Q: What does r2SCAN meta-GGA give for TiN in Fm-3m (in uniaxial strain normal to (111), lateral lattice held)?
A: The lowest phonon frequency at 9% tensile strain (small-supercell wavevectors, translational modes excluded, negative if imaginary) is 2.25 THz and the lowest phonon frequency at 12% tensile strain (small-supercell wavevectors, translational modes excluded, negative if imaginary) is -0.77 THz.

Task: estimate the optB88-vdW//rev-vdW-DF2 result for SiH2I2/CoSi(100) with mixed Co/Si termination (remark: the same calculation in rev-vdW-DF2 missed its lab check on binding energies; an adsorbate has partly split; some starts fell apart, so it may be short-lived).
Answer: adsorption free energy in the harmonic approximation at 200 °C and 10 Pa -1.10 eV, adsorption free energy in the harmonic approximation at 300 °C and 10 Pa -0.83 eV and adsorption free energy in the harmonic approximation at 400 °C and 10 Pa -0.57 eV

Q: What does PBE0-D3(BJ)//ωB97X-D3(BJ) give for the gas-phase dissociative electron attachment e⁻ + CHF=CF → CHFC + F⁻ (parent molecule: 1,2-difluorovinyl radical) (remark: not checked against measurements)?
A: The thermochemical onset at 0 K is 1.41 eV.

Task: estimate the HSE06 ΔSCF on r2SCAN+rVV10 geometries result for an Al atom (bonded to 3 O, and to O of the surface) of intact adsorbed Al(OiPr)3 on SiO2(101) (α-cristobalite, single SiOH: 4.9 nm⁻²) (adsorbed at an areal density of 0.61/nm²) (remark: not checked against measurements).
Answer: core-level Al 2p3/2 binding-energy shift (relative to Al bonded to 3 O in gaseous Al(OiPr)3) -0.43 eV